DFT results

With r2SCAN meta-GGA, we obtain for an O atom (bonded to 1 Ga and 2 Zn; 3.25 Å from the defect) at an O vacancy (charge 0; the missing O was bonded to 1 Ga and 2 Zn; nearest metals Zn at 1.5 Å, Ga at 1.6 Å, Zn at 1.8 Å, Zn at 3.4 Å and In at 3.6 Å) in amorphous indium gallium zinc oxide with an atomic ratio of In:Ga:Zn = 1:1:4 (remark: not checked against measurements; a learned potential made the glass; with the core hole its sign may differ) an initial-state O 1s binding energy relative to the average for oxygen in the defect-free film of -0.46 eV and an O 1s binding energy shift without final-state effects, relative to the same atom in the absence of the defect of -0.12 eV.